DFT results

| Crystal | Space group | System | Method | Remark | Result |
|---|---|---|---|---|---|
| beta-copper mercury iodide | - | ε_[001] = -3%, uniaxial | HSE06 | - | average lateral strain 1.074 % |
| Sr₂Ir₂GaGe | P4mm, #99 | - | optB88-vdW | - | mean density of states in a window of roughly ±0.2 eV centred on EF 0.520 states/eV per atom |
| Be₃Mg₂CdSe₆ | C2, #5 | - | PET-MAD-S 1.6 (machine-learned potential) | - | average volume per atom 21.8 Å3/atom |
| Sn7Se5Te2 | R-3m | on the lattice of Pb7Se5Te2 | PBEsol | - | min. optical phonon freq. at Γ (imag. as negative) -55.90 cm^-1 |
| Zr₂MoPd | P4/mmm, #123 | with the lattice vectors of Ta₂MoPd | r2SCAN | - | room-temperature resistivity 20.4 uOhm cm |
| WAu₃ | P6₃/mmc, #194 | - | r2SCAN | without LO-TO splitting | highest Γ-point phonon frequency 168 cm^-1 |
| LaAg2Al2 | I4/mmm | -1.5% biaxial strain in the (110) plane | r2SCAN | without LO-TO splitting | highest Γ-point phonon frequency 350 cm^-1 |
| ordered Cd₀.₂₅Zn₀.₇₅O | R-3m, #166 | - | HLE16 | - | effective mass of electrons 0.24 mₑ |
| Ga₂Al₂P₃Sb | C2, #5 | with the lattice vectors of Ga₂Al₂As₃Sb | PBEsol | - | min. optical phonon freq. at Γ (imag. as negative) 93.44 cm^-1 |
| ordered La₂Se₁.₅S₁.₅ | Pmc2₁, #26 | - | PBEsol | doubtful | mean electronic dielectric constant ε∞ 8.750; long-wavelength index of refraction (isotropic average) 2.958 |
| VPt3 | Pm-3m | +3% uniaxial strain along [001], other dimensions held | r2SCAN | - | average nearest-neighbor distance 2.756 Å; d_min(V–first shell) 2.756 Å; distance from V to its farthest first-shell neighbor 2.798 Å |
| CaWF₆ | P312, #149 | - | PET-MAD-S 1.6 (machine-learned potential) | without LO-TO splitting | highest Γ-point phonon frequency 642 cm^-1 |
| In₄GeSb₂Te | I-42m, #121 | - | PET-MAD-S 1.6 (machine-learned potential) | - | formation energy -0.24 eV atom⁻¹ |
| Heusler Co₂MnGa | Fm-3m, #225 | - | HSE06 | doubtful | average volume per atom 13.5 Å3/atom |
| PtNi₂Si₄ | R-3m, #166 | under an applied pressure of 3 GPa | HSE06 | without LO-TO splitting | highest Γ-point phonon frequency 400 cm^-1 |
| CuInGeO4 | I-4 | - | r2SCAN | - | mean density of states in a window of roughly ±0.2 eV centred on EF 0.619 states/eV per atom |